When an In atom (neighbours O at 2.07, 2.11, 2.16, 2.16 and 2.21 Å; nearest metal Ga at 2.99 Å; 7.29 Å from the defect) at an O vacancy holding one H (charge 0; as H on metal; the missing O was bonded to 1 In, 1 Ga and 1 Zn; nearest metals Ga at 1.7 Å, Zn at 1.9 Å, Zn at 2.9 Å, In at 3.1 Å and In at 3.6 Å) in low-density amorphous structure of InGaZnO₄ at 5.24 grams per cubic centimetre is calculated with LAK on r²SCAN geometries (remark: not checked against measurements; a learned potential made the glass; it may ionize in a larger cell; the isotropic part lacks core polarization), the ¹¹⁵In isotropic hyperfine coupling constant is 128 MHz, the ¹¹⁵In A-tensor principal value (smallest by absolute value) is 126 MHz, the principal ¹¹⁵In hyperfine coupling constant of intermediate magnitude is 128 MHz and the largest-magnitude eigenvalue of the In-115 hyperfine matrix is 129 MHz.
We ran HSE06 on r²SCAN geometries on an In atom (neighbours O at 2.06, 2.11, 2.21, 2.22, 2.26 and 2.42 Å; nearest metal Ga at 3.09 Å; 4.48 Å from the defect) at an O vacancy (charge +1; the missing O was bonded to 1 In and 2 Ga; nearest metals Ga at 1.7 Å, In at 1.8 Å, Ga at 2.8 Å, Zn at 3.3 Å and Ga at 3.4 Å) in amorphous In-Ga-Zn-O (In:Ga:Zn = 1:2:1) (remark: not checked against measurements; a learned potential made the glass; this method's Ga and In couplings were 30 to 70% too small in two measured radicals; the isotropic part lacks core polarization; this form is never the stable one in HSE06) and found that its ¹¹⁵In isotropic hyperfine coupling constant is 33.9 MHz, its ¹¹⁵In A-tensor principal value (smallest by absolute value) is 33.2 MHz, its principal ¹¹⁵In hyperfine coupling constant of intermediate magnitude is 33.6 MHz and its largest-magnitude eigenvalue of the In-115 hyperfine matrix is 34.8 MHz.